Simulation summary

r²SCAN+rVV10 gives potassium tungstate [C2/m, monoclinic] a density of 4.36 g/cm³, an energy above competing phases of -88 meV/atom and a cohesive energy of 5.48 eV/atom. When it is measured, the density is 4.208 g/cm³ (monoclinic).

r2SCAN predicts that Ni2GaGe3 [P-4m2, tetragonal] has a density of 7.46 g/cm³, an energy above competing phases of 36 meV/atom, a cohesive energy of 4.16 eV/atom and a states at Fermi level of 0.32 per eV per atom.

r2SCAN predicts that ScSnO [P4/nmm] has a density of 5.68 g/cm³, an energy above competing phases of 100 meV/atom, a cohesive energy of 5.58 eV/atom and a states at Fermi level of 0.21 per eV per atom.

r²SCAN+rVV10 gives AgZnInTe3 [Cm, monoclinic] a density of 5.87 g/cm³, an energy above competing phases of 14 meV/atom and a cohesive energy of 2.86 eV/atom.